Computed values

At the r2SCAN+rVV10 shifted to the HSE06 gap level, Zr(NH₂)₂F₂ (C2/m) shows a n∞ of 1.71, an ε∞ of 2.93, a n at 589 nm of 1.74, a birefringence in the long-wavelength limit of 0.174, a birefringence at 589 nm of 0.216 and a constringence of 29.
According to r2SCAN+rVV10 shifted to the HSE06 gap, CsLiPaCl6 (P-31c) has a n∞ of 1.60, an ε∞ of 2.56, a n at 589 nm of 1.62, a birefringence in the long-wavelength limit of 0.004, a birefringence at 589 nm of 0.005 and a constringence of 47.
According to r2SCAN+rVV10 shifted to the HSE06 gap, CdIn₂Se₄ (P4̄2m) has a n∞ of 2.57, an ε∞ of 6.62, a n at 589 nm of 2.88, a birefringence in the long-wavelength limit of 0.023, a birefringence at 589 nm of 0.068 and a direct absorption onset at α = 1 μm⁻¹ of 1.87 eV.
According to r2SCAN+U shifted to the HSE06 gap, CaNiGe₂O₆ (C2/c) has a n∞ of 1.83, an ε∞ of 3.35, a n at 589 nm of 1.86, a birefringence in the long-wavelength limit of 0.048, a birefringence at 589 nm of 0.051 and a constringence of 43.
According to r2SCAN shifted to the HSE06 gap, Cs₂NaMn(CN)₆ (P2₁/c) has a n∞ of 1.63, an ε∞ of 2.65, a n at 589 nm of 1.65, a birefringence in the long-wavelength limit of 0.012, a birefringence at 589 nm of 0.014 and a direct absorption onset at α = 1 μm⁻¹ of 2.68 eV.
At the r2SCAN+U+rVV10 shifted to the HSE06 gap level, Hg₂CrF₈ (C2/m) shows a n∞ of 1.74, an ε∞ of 3.04, a n at 589 nm of 1.79, a birefringence in the long-wavelength limit of 0.094, a birefringence at 589 nm of 0.105 and a constringence of 15.
At the r2SCAN+rVV10 shifted to the HSE06 gap level, C₆H₂CdN₂O₄ (P2₁/c) shows a n∞ of 1.82, an ε∞ of 3.31, a n at 589 nm of 1.87, a birefringence in the long-wavelength limit of 0.239, a birefringence at 589 nm of 0.255 and a constringence of 22.
According to r2SCAN shifted to the HSE06 gap, LiBaF4 (P-1) has a n∞ of 1.63, an ε∞ of 2.65, a n at 589 nm of 1.71, a birefringence in the long-wavelength limit of 0.279, a birefringence at 589 nm of 0.390 and a constringence of 8.5.
According to r2SCAN shifted to the HSE06 gap, Cr₂GeVS₆ (R3) has a n∞ of 3.65, an ε∞ of 13.3, a n at 589 nm of 2.93, a birefringence in the long-wavelength limit of 0.209, a birefringence at 589 nm of 0.458 and a direct absorption onset at α = 1 μm⁻¹ of 1.13 eV.
At the r2SCAN shifted to the HSE06 gap level, Zn2OS (I-42d) shows a n∞ of 2.20, an ε∞ of 4.84, a n at 589 nm of 2.31, a birefringence in the long-wavelength limit of 0.012, a birefringence at 589 nm of 0.001 and a direct absorption onset at α = 1 μm⁻¹ of 2.65 eV.
According to r2SCAN shifted to the HSE06 gap, Ca₃FeN₃ (Cmcm) has a n∞ of 2.52, an ε∞ of 6.34, a n at 589 nm of 2.41, a birefringence in the long-wavelength limit of 0.423, a birefringence at 589 nm of 0.178 and a direct absorption onset at α = 1 μm⁻¹ of 1.85 eV.
According to r2SCAN+U shifted to the HSE06 gap, Na₂MnTiF₈ (Cmmm) has a n∞ of 1.51, an ε∞ of 2.27, a n at 589 nm of 1.55, a birefringence in the long-wavelength limit of 0.112, a birefringence at 589 nm of 0.189 and a constringence of 8.7.
According to r2SCAN shifted to the HSE06 gap, NaBeAs (P6₃/mmc) has a n∞ of 2.67, an ε∞ of 7.14, a n at 589 nm of 3.11, a birefringence in the long-wavelength limit of 0.307, a birefringence at 589 nm of 0.381 and a direct absorption onset at α = 1 μm⁻¹ of 2.57 eV.
At the r2SCAN shifted to the HSE06 gap level, Ac2SeF4 (R-3m) shows a n∞ of 1.95, an ε∞ of 3.78, a n at 589 nm of 1.99, a birefringence in the long-wavelength limit of 0.003, a birefringence at 589 nm of 0.009 and a constringence of 29.
At the r2SCAN+U+rVV10 shifted to the HSE06 gap level, Mn₂PdO₆ (C2/m) shows a n∞ of 2.60, an ε∞ of 6.78, a n at 589 nm of 2.78, a birefringence in the long-wavelength limit of 0.599, a birefringence at 589 nm of 0.693 and a constringence of 12.
At the r2SCAN shifted to the HSE06 gap level, NaAcOCl₂ (P4/nmm) shows a n∞ of 1.76, an ε∞ of 3.11, a n at 589 nm of 1.79, a birefringence in the long-wavelength limit of 0.024, a birefringence at 589 nm of 0.025 and a constringence of 49.
At the r2SCAN shifted to the HSE06 gap level, Sr3B6O11(OH)2 (P-1) shows a n∞ of 1.63, an ε∞ of 2.66, a n at 589 nm of 1.64, a birefringence in the long-wavelength limit of 0.023, a birefringence at 589 nm of 0.024 and a constringence of 82.
According to r2SCAN+rVV10 shifted to the HSE06 gap, W₂MoS₆ (P3m1) has a n∞ of 3.30, an ε∞ of 10.9, a n at 589 nm of 4.00, a birefringence in the long-wavelength limit of 0.752, a birefringence at 589 nm of 1.475 and a direct absorption onset at α = 1 μm⁻¹ of 2.13 eV.
According to r2SCAN+rVV10 shifted to the HSE06 gap, NbHTeS (R3m) has a n∞ of 3.48, an ε∞ of 12.1, a n at 589 nm of 4.08, a birefringence in the long-wavelength limit of 0.410, a birefringence at 589 nm of 0.660 and a direct absorption onset at α = 1 μm⁻¹ of 2.50 eV.
According to r2SCAN shifted to the HSE06 gap, VO₂F (P3₁) has a n∞ of 2.22, an ε∞ of 4.93, a n at 589 nm of 2.34, a birefringence in the long-wavelength limit of 0.189, a birefringence at 589 nm of 0.228 and a constringence of 13.
According to r2SCAN+rVV10 shifted to the HSE06 gap, C9H12N4O (P21) has a n∞ of 1.74, an ε∞ of 3.01, a n at 589 nm of 1.77, a birefringence in the long-wavelength limit of 0.098, a birefringence at 589 nm of 0.109 and a constringence of 26.
At the r2SCAN+U shifted to the HSE06 gap level, BiNiV₂O₈ (P3̄m1) shows a n∞ of 2.30, an ε∞ of 5.27, a n at 589 nm of 2.63, a birefringence in the long-wavelength limit of 0.148, a birefringence at 589 nm of 0.123 and a direct absorption onset at α = 1 μm⁻¹ of 2.12 eV.
As measured, MnPO4 (purpurite, Pnma) has a refractive index of 1.85 (single crystal, at 589 nm, least principal value) and a size of the birefringence of 0.07 (at 589 nm). At the r2SCAN+U shifted to the HSE06 gap level, MnPO₄ (C2/c) shows a n∞ of 1.76, an ε∞ of 3.09, a n at 589 nm of 1.81, a birefringence in the long-wavelength limit of 0.174, a birefringence at 589 nm of 0.203 and a constringence of 16.
According to r2SCAN+rVV10 shifted to the HSE06 gap, ZnPtCl₆ (C2) has a n∞ of 2.09, an ε∞ of 4.38, a n at 589 nm of 2.19, a birefringence in the long-wavelength limit of 0.064, a birefringence at 589 nm of 0.079 and a constringence of 14.
As measured, As2SeS2 (amorphous) has a refractive index of 2.55 (at 1550 nm). At the r2SCAN+rVV10 shifted to the HSE06 gap level, As₂SeS₂ (P2₁/c) shows a n∞ of 2.92, an ε∞ of 8.55, a n at 589 nm of 3.29, a birefringence in the long-wavelength limit of 0.407, a birefringence at 589 nm of 0.549 and a direct absorption onset at α = 1 μm⁻¹ of 2.41 eV.
At the r2SCAN shifted to the HSE06 gap level, ordered Na₀.₅Li₀.₅VO₃ (C2/c) shows a n∞ of 1.92, an ε∞ of 3.68, a n at 589 nm of 1.98, a birefringence in the long-wavelength limit of 0.108, a birefringence at 589 nm of 0.112 and a constringence of 23.
At the r2SCAN+rVV10 shifted to the HSE06 gap level, NpI₂Cl₅ (P1̄) shows a n∞ of 2.74, an ε∞ of 7.50, a n at 589 nm of 1.96, a birefringence in the long-wavelength limit of 1.545, a birefringence at 589 nm of 1.521 and a direct absorption onset at α = 1 μm⁻¹ of 0.86 eV.
According to r2SCAN shifted to the HSE06 gap+SOC, Na4Au2BiP (Amm2) has a n∞ of 3.84, an ε∞ of 14.8, a n at 589 nm of 3.46, a birefringence in the long-wavelength limit of 1.887, a birefringence at 589 nm of 1.879 and a direct absorption onset at α = 1 μm⁻¹ of 0.64 eV.
According to r2SCAN shifted to the HSE06 gap, YBi₂NpO₈ (Cmmm) has a n∞ of 2.31, an ε∞ of 5.35, a n at 589 nm of 2.52, a birefringence in the long-wavelength limit of 0.005, a birefringence at 589 nm of 0.151 and a direct absorption onset at α = 1 μm⁻¹ of 2.46 eV.
According to r2SCAN+rVV10 shifted to the HSE06 gap, BaSnI4 (C2/m) has a n∞ of 2.21, an ε∞ of 4.88, a n at 589 nm of 2.36, a birefringence in the long-wavelength limit of 0.085, a birefringence at 589 nm of 0.111 and a constringence of 9.7.
At the r2SCAN+rVV10 shifted to the HSE06 gap level, BiAlS₃ (P2₁/c) shows a n∞ of 2.73, an ε∞ of 7.45, a n at 589 nm of 2.97, a birefringence in the long-wavelength limit of 0.234, a birefringence at 589 nm of 0.330 and a constringence of 8.6.
According to r2SCAN+rVV10 shifted to the HSE06 gap, K₆SbO₅Br (F4̄3m) has a n∞ of 1.61, an ε∞ of 2.59, a n at 589 nm of 1.65, a direct absorption onset at α = 1 μm⁻¹ of 2.59 eV, a computed absorption onset relative to the band gap of 0.06 eV and a direct absorption onset at α = 10 μm⁻¹ of 4.68 eV.